Task: estimate the DFT-r2SCAN result for orthorhombic SrNi5As3 (space group Cmcm, #63).
Answer: bulk modulus 133 GPa

Q: What does r2SCAN+U give for Sr4Mg3BeCo4(PO4)8 (space group P1)?
A: The bulk modulus is 90 GPa.

Q: What does DFT-r2SCAN give for tetragonal Pd2Be (space group I4/mmm, #139)?
A: The bulk modulus is 183 GPa.

Task: estimate the DFT-r2SCAN result for monoclinic Ti6VGa5 (space group P2/m, #10).
Answer: bulk modulus 119 GPa